First-principles data

A dilute In solute in W2C (Pbcn) was studied in r2SCAN, where its dissolution energy of indium equals 2.90 eV, its heat of solution of indium at its solubility limit equals 2.90 eV and its In solute misfit volume ΔV equals 4.7 Å³. Within r2SCAN, a dilute In solute in Hf6Al2N (Fm-3m) is found to have a dissolution energy of indium of -0.85 eV, a heat of solution of indium at its solubility limit of -0.15 eV and an In solute misfit volume ΔV of 4.1 Å³. Within r2SCAN, a dilute In solute in MoRu3 (P-6m2) is found to have a dissolution energy of indium of 0.47 eV, a heat of solution of indium at its solubility limit of 0.78 eV and an In solute misfit volume ΔV of 5.7 Å³.